At the PW6B95-D3(BJ)//ωB97X-D3(BJ) level, the gas-phase protolysis PtCl2(CO)2 + CH3C(O)OH → Pt(CH3C(O)O)Cl(CO)2 + HCl (remark: the same calculation in ωB97M-V missed its lab check on transition metals' reaction enthalpies; a species has a lower, rearranged form) shows an enthalpy of reaction at 298 K of 64.3 kJ mol⁻¹.
At the DFT (r2SCAN) level, C2/m β-Ga2O3 with 4.17% Bi-for-Ga substitution (1.6×10²¹ dopants per cm³) (periodic array of neutral dopants, site beside 6 O, at the undoped r2SCAN lattice, lowest competing form, moved to the site beside 4 O, site symmetry m) (remark: not checked against measurements) shows an energy relative to the preferred form with site symmetry m of 0.54 eV, an average first-shell distance around bismuth of 2.130 angstrom, a shortest distance from Bi to an atom in its first coordination shell of 2.102 angstrom, a longest bond length around Bi of 2.181 angstrom and a distance of Bi from the ideal lattice position of 0.04 angstrom.
At the DD-r2SCAN level, the F_O–Li_Be complex in wurtzite beryllium monoxide (most stable geometry for each charge state) (remark: the pair may not be bound; not checked against measurements) shows a lowest of the three principal elastic dipole components, charge -2, Fermi level pinned to the VBM (positive = lattice dilation) of 15.4 eV, a second-largest principal value of the elastic dipole tensor P_ij at q = -2 with the Fermi level at the valence band edge (positive sign for expansion) of 19.2 eV and a largest principal value of the elastic dipole tensor in charge state -2 with the Fermi level at the VBM (positive for lattice expansion) of 30.5 eV.
At the hybrid DFT (HSE06) level, an O vacancy near the interface of amorphous ZrO2 on amorphous SiO2 (2.0 Å into the amorphous ZrO2 from interface 2, at a site bonded to 3 Zr) (remark: one site in one model) shows a spin-only total magnetic moment of the supercell, charge state +2 of 0.00 μ_B and a d_min(Zr–Zr) across the vacancy, q = +2 of 3.75 angstrom.
At the r2SCAN on HSE06 geometries level, the Na_Al defect in wurtzite aluminium nitride (charge 0, spin 1, about Cs symmetry, nucleus: N with 3 Al at 1.81 to 1.82 Å and 1 Na at 2.15 Å, 3.6 Å from the atom with the most spin) shows a ¹⁴N NQCC of -0.18 MHz and a Voronoi spin population of the atom of 0.101 electrons.
According to DFT (r2SCAN), vacancy-assisted Ru migration in niobium trialuminide (NbAl3) (space group I4/mmm) (starting from an Ru_Al–V_Al pair, whose minimum-energy arrangement puts Ru on the Nb sublattice) has a Bader charge of Ru in the lowest-energy configuration of -2.82 e, a magnetic moment of Ru in the lowest-energy state of 0.4 μ_B, a relaxation volume in the lowest-energy state of -4.6 Å^3, a minimum Ru-Al distance in the ground state of 2.53 angstrom and a minimum Ru-Nb distance in the ground state of 2.72 angstrom.
At the rev-vdW-DF2 level, the decomposition of SiH3CH3* to CH3* + SiH3* on PF3-covered Ni/Si-terminated NiSi(111) at 2.6 PF3/nm² (lateral cell area: 1.16 nm²) (remark: this method missed its lab check on clean surfaces' barriers; the clean surface was searched harder than the layer) shows a change in transition-state energy from the clean surface, with both energies relative to the gas of 0.18 eV.
According to hybrid DFT (HSE06), interstitial H near the interface of amorphous SiO2 on β-Ga2O3(010) (1.6 Å into the amorphous SiO2 from interface 2, bonded to 1 O at charge +1, bonded to 1 Ga at charge -1) (remark: one site in one model; the H stays a proton, with its electrons on the stack's own atoms) has a spin-only total magnetic moment of the supercell, charge state 0 of 1 μ_B, a nearest-neighbour distance of the H atom (H–O), q = 0 of 0.984 angstrom, an IAO-based partial atomic charge on H at total charge 0 of 0.40 e and a maximum Hirshfeld spin moment on a single atom (Ga), charge state 0 of 0.38 μ_B.
According to rev-vdW-DF2, Ni(EtCp)2 adsorbed on Al-terminated Ni2Al3(10-11) (remark: this method missed its lab check on binding energies) has a harmonic Gibbs free energy of adsorption at 10 Pa and 200 °C of -0.52 eV, a harmonic Gibbs free energy of adsorption at 10 Pa and 300 °C of -0.19 eV and a harmonic Gibbs free energy of adsorption at 10 Pa and 400 °C of 0.14 eV.
At the ωB97M-V//r2SCAN+rVV10 level, the ligand transfer F* + TiBr4 → Br* + TiFBr3, which hands Br to a top Zn atom (originally bonded to 4 F and 1 O) on fluorinated wurtzite ZnO(10-10) with 11.9 F/nm² (A = 1.34 nm² per surface cell) (remark: not checked against measurements; a ligand has nearly transferred in the adsorbed state; the surface is metastable, as it has a lower form) shows an adsorption energy of the reactant in the initial state, negative when bound of -1.80 eV.
According to rev-vdW-DF2, atomic Cl adsorbed on Si-terminated MnP-type RhSi(011) (axes b < a < c) precovered with 4.4 CH2CHCH2 per nm² (lateral cell area: 1.58 nm²) (remark: the layer rearranges into a higher form than its reference, and a lower one may exist) has a minimum adsorbate–surface Cl–Si distance of 2.15 angstrom.
At the LDA on r2SCAN+rVV10 geometries level, an antipolar o-Hf0.5Zr0.5O2 (001) film (Pbca, freestanding, 6 cation layers thick) (indexed on a 10.0 × 5.2 × 5.1 Å cell, Hf and Zr in alternate planes, bare, doped with 1 Si for Hf per 53 Å² cell, dopants in the second cation layer) (remark: the same calculation in r2SCAN+rVV10 missed its lab check) shows an energy of segregation from the middle of the slab (negative if exothermic) of -1.040 eV per Si.